First-principles data

Crystal, Symmetry, Functional, States at the Fermi level [per eV per atom]
La3CuGe2, Pnma, r2SCAN, 0.42
Cd4RbAs2P, "R-3m, no. 166", r2SCAN+rVV10, 0.025
YbCsTe4, "P4/nbm, no. 125", r2SCAN+rVV10, 0.58
SnPt2Pd8, "C2/m, no. 12", r2SCAN, 1.12
AlIn2Pt2RhZr3, "Amm2, no. 38", r2SCAN, 0.38
Zn3Cu2Mg, "Cmcm, no. 63", r2SCAN, 0.27
LaMgZn4, P6/mmm, r2SCAN, 0.57
Sn2Rh4YCa, "P-6m2, no. 187", r2SCAN, 0.61
Nb3CoSe8, "Pmm2, no. 25", r2SCAN+rVV10, 0.44
MnLaAs2, "I4/mmm, no. 139", r2SCAN, 0.68
Rh2DySi2, "I4/mmm, no. 139", r2SCAN, 0.43
PtZr6Sb2, "P-62m, no. 189", r2SCAN, 0.65
Al2CuY2, "C2/m, no. 12", r2SCAN, 0.55
Pu2SbTe, "P4/mmm, no. 123", r2SCAN+rVV10, 1.46
RhCrZr2, "P4/mmm, no. 123", r2SCAN, 0.41
PuBi2, Cmcm, r2SCAN+rVV10, 0.88